First-principles data

Task: estimate the LAK on r2SCAN geometries result for a Zn atom (with a share of the trapped electrons; neighbours O at 1.97, 2.03 and 2.18 Å; nearest metal Ga at 2.44 Å; 1.89 Å from the defect) at an O vacancy holding one H (charge -1; as H on metal; the missing O was bonded to 1 In, 1 Ga and 2 Zn; nearest metals Ga at 1.7 Å, Zn at 1.9 Å, In at 2.4 Å, Zn at 2.5 Å and Ga at 3.5 Å) in a-InGaZnO4 cooled at a rate of 3 × 10¹² K/s (remark: such values missed their lab check; a learned potential made the glass; it may ionize in a larger cell; metals trap two of the electrons, and in HSE06 such forms are almost never as stable as charge +1; the sign means little, as η is near 1).
Answer: ⁶⁷Zn quadrupole coupling constant (C_Q) -18.1 MHz and EFG asymmetry parameter η 0.92

Task: estimate the r2SCAN meta-GGA result for a Zn atom (bonded to 4 O; 3.55 Å from the defect) at an O vacancy holding one H (charge +1; as H on metal; the missing O was bonded to 1 In, 1 Ga and 1 Zn; nearest metals Ga at 2.0 Å, Zn at 2.3 Å, In at 2.7 Å, Zn at 3.3 Å and Zn at 3.5 Å) in amorphous In-Ga-Zn oxide (In:Ga:Zn = 1:3:6) (remark: such values missed their lab check; a learned potential made the glass; includes a lasting rearrangement of the glass).
Answer: ⁶⁷Zn quadrupole coupling constant (C_Q) -14.6 MHz and EFG asymmetry parameter η 0.74

Q: What does r2SCAN with semicore states give for a Zn atom (bonded to 4 O at 1.87 to 2.28 Å) in non-crystalline In-Zn oxide of metal composition In:Zn = 1:3 (defect-free, quenched sample 4) (remark: such values missed their lab check; a learned potential made the glass)?
A: The ⁶⁷Zn quadrupole coupling constant (C_Q) is 41.8 MHz.

Q: What does LAK on r2SCAN geometries give for a Zn atom (bonded to 4 O; 3.89 Å from the defect) at interstitial H (charge -1; as H on metal; nearest metals Ga at 1.6 Å, Zn at 2.1 Å, Ga at 2.6 Å, Zn at 2.7 Å and Ga at 3.1 Å) in a-In–Ga–Zn–O with cation ratio In:Ga:Zn = 1:1:2 (remark: such values missed their lab check; a learned potential made the glass; usually not the lowest form at this charge)?
A: The ⁶⁷Zn quadrupole coupling constant (C_Q) is 25.0 MHz.

Q: What does LAK on r2SCAN geometries give for a Zn atom (bonded to 4 O; 3.10 Å from the defect) at an O vacancy (charge +2; the missing O was bonded to 2 In and 1 Zn; nearest metals In at 2.3 Å, In at 2.4 Å, Zn at 2.8 Å, In at 2.8 Å and In at 3.1 Å) in amorphous In-Ga-Zn oxide (In:Ga:Zn = 2:1:2) (remark: such values missed their lab check; a learned potential made the glass)?
A: The ⁶⁷Zn quadrupole coupling constant (C_Q) is 29.4 MHz.

Q: What does r2SCAN meta-GGA give for a Zn atom (bonded to 4 O; 2.85 Å from the defect) at interstitial H (charge -1; as a hydroxyl; nearest metals Zn at 2.3 Å, Zn at 2.4 Å, Zn at 2.8 Å, Zn at 2.8 Å and In at 2.8 Å) in a-In–Ga–Zn–O with cation ratio In:Ga:Zn = 5:1:6 (remark: such values missed their lab check; a learned potential made the glass; it may ionize in a larger cell; metals trap two of the electrons, and in HSE06 such forms are almost never as stable as charge +1; includes a lasting rearrangement of the glass)?
A: The ⁶⁷Zn quadrupole coupling constant (C_Q) is -20.0 MHz and the EFG asymmetry parameter η is 0.70.

Q: What does LAK on r2SCAN geometries give for a Zn atom (bonded to 4 O; 3.42 Å from the defect) at an O vacancy holding one H (charge +1; as H on metal; the missing O was bonded to 1 In, 1 Ga and 2 Zn; nearest metals Ga at 1.9 Å, Zn at 2.0 Å, In at 2.5 Å, Zn at 2.6 Å and Zn at 3.3 Å) in amorphous In-Ga-Zn oxide (In:Ga:Zn = 1:1:4) (remark: such values missed their lab check; a learned potential made the glass)?
A: The ⁶⁷Zn quadrupole coupling constant (C_Q) is -20.0 MHz.

Q: What does LAK on r2SCAN geometries give for a Zn atom (bonded to 4 O at 1.93 to 2.05 Å) in non-crystalline Ga-Zn oxide of metal composition Ga:Zn = 1:5 (defect-free, quenched sample 1) (remark: such values missed their lab check; a learned potential made the glass)?
A: The ⁶⁷Zn quadrupole coupling constant (C_Q) is 23.5 MHz.

Q: What does HSE06 on r2SCAN geometries give for a Zn atom (bonded to 4 O at 1.90 to 2.09 Å) in a-In–Ga–Zn–O with cation ratio In:Ga:Zn = 2:1:1 (defect-free, quenched sample 3) (remark: such values missed their lab check; a learned potential made the glass)?
A: The ⁶⁷Zn quadrupole coupling constant (C_Q) is 27.4 MHz.

Task: estimate the r2SCAN meta-GGA result for a Zn atom (bonded to 4 O; 3.74 Å from the defect) at an O vacancy (charge 0; the missing O was bonded to 2 In, 1 Ga and 1 Zn; nearest metals Ga at 1.3 Å, In at 2.0 Å, In at 2.4 Å, Zn at 2.5 Å and In at 3.5 Å) in a-In–Ga–Zn–O with cation ratio In:Ga:Zn = 4:1:1 (remark: such values missed their lab check; a learned potential made the glass).
Answer: ⁶⁷Zn quadrupole coupling constant (C_Q) 28.0 MHz and EFG asymmetry parameter η 0.55

Task: estimate the LAK on r2SCAN geometries result for a Zn atom (bonded to 4 O; 2.46 Å from the defect) at interstitial H (charge +1; as a hydroxyl; nearest metals Zn at 2.5 Å, In at 2.6 Å, In at 2.6 Å, Zn at 2.6 Å and Zn at 2.9 Å) in amorphous In-Zn oxide (In:Zn = 1:1) (remark: such values missed their lab check; a learned potential made the glass; includes a lasting rearrangement of the glass).
Answer: ⁶⁷Zn quadrupole coupling constant (C_Q) -22.0 MHz

Q: What does r2SCAN meta-GGA give for a Zn atom (bonded to 4 O; 3.85 Å from the defect) at interstitial H (charge -1; as H on metal; nearest metals In at 1.8 Å, In at 2.1 Å, Zn at 2.3 Å, In at 3.2 Å and In at 3.3 Å) in a-In–Ga–Zn–O with cation ratio In:Ga:Zn = 5:1:3 (remark: such values missed their lab check; a learned potential made the glass; usually not the lowest form at this charge; includes a lasting rearrangement of the glass; the sign means little, as η is near 1)?
A: The ⁶⁷Zn quadrupole coupling constant (C_Q) is -41.8 MHz and the EFG asymmetry parameter η is 0.93.

Task: estimate the r2SCAN meta-GGA result for a Zn atom (bonded to 5 O; 3.29 Å from the defect) at interstitial H (charge -1; as H on metal; nearest metals Zn at 1.6 Å, In at 2.0 Å, Zn at 2.3 Å, Zn at 2.8 Å and In at 3.3 Å) in non-crystalline In-Zn oxide of metal composition In:Zn = 1:2 (remark: such values missed their lab check; a learned potential made the glass; usually not the lowest form at this charge).
Answer: ⁶⁷Zn quadrupole coupling constant (C_Q) 12.3 MHz and EFG asymmetry parameter η 0.36

Q: What does HSE06 on r2SCAN geometries give for a Zn atom (bonded to 4 O; 3.76 Å from the defect) at an O vacancy holding one H (charge +1; as H on metal; the missing O was bonded to 2 Ga and 1 Zn; nearest metals Ga at 1.8 Å, Zn at 1.9 Å, Zn at 2.5 Å, Ga at 3.2 Å and Zn at 3.6 Å) in non-crystalline Ga-Zn oxide of metal composition Ga:Zn = 1:2 (remark: such values missed their lab check; a learned potential made the glass; includes a lasting rearrangement of the glass)?
A: The ⁶⁷Zn quadrupole coupling constant (C_Q) is 34.4 MHz.

Q: What does LAK on r2SCAN geometries give for a Zn atom (bonded to 4 O; 3.89 Å from the defect) at interstitial H (charge +1; as a hydroxyl; nearest metals Ga at 2.2 Å, Zn at 2.4 Å, Zn at 2.5 Å, Zn at 2.6 Å and Ga at 2.7 Å) in non-crystalline Ga-Zn oxide of metal composition Ga:Zn = 1:1 (remark: such values missed their lab check; a learned potential made the glass)?
A: The ⁶⁷Zn quadrupole coupling constant (C_Q) is 9.9 MHz.

Task: estimate the HSE06 on r2SCAN geometries result for a Zn atom (bonded to 4 O; 3.58 Å from the defect) at interstitial H (charge +1; as a hydroxyl; nearest metals Zn at 2.3 Å, Zn at 2.4 Å, In at 2.6 Å, In at 2.6 Å and In at 2.8 Å) in a-In–Ga–Zn–O with cation ratio In:Ga:Zn = 3:1:2 (remark: such values missed their lab check; a learned potential made the glass).
Answer: ⁶⁷Zn quadrupole coupling constant (C_Q) -15.1 MHz

Q: What does HSE06 on r2SCAN geometries give for a Zn atom (bonded to 5 O at 1.92 to 2.25 Å) in a-In–Ga–Zn–O with cation ratio In:Ga:Zn = 4:2:3 (defect-free, quenched sample 6) (remark: such values missed their lab check; a learned potential made the glass)?
A: The ⁶⁷Zn quadrupole coupling constant (C_Q) is -17.5 MHz.

Q: What does r2SCAN meta-GGA give for a Zn atom (bonded to 5 O; to 4 O without the defect; 2.73 Å from the defect) at interstitial H (charge -1; as H on metal; nearest metals Zn at 1.7 Å, Zn at 1.9 Å, In at 2.5 Å, Zn at 2.6 Å and Zn at 2.7 Å) in non-crystalline In-Zn oxide of metal composition In:Zn = 1:5 (remark: such values missed their lab check; a learned potential made the glass; usually not the lowest form at this charge)?
A: The ⁶⁷Zn quadrupole coupling constant (C_Q) is 23.7 MHz and the EFG asymmetry parameter η is 0.13.